DFT results

an O vacancy holding one H in amorphous InGaZnO4 of low density (4.75 g/cm³) (charge 0, with H bonded to Ga at 1.56 Å, and 2.77 Å from the nearest O) was studied in DFT (r2SCAN) (remark: a learned potential made the glass), where its Q_B(H) equals -0.40 e.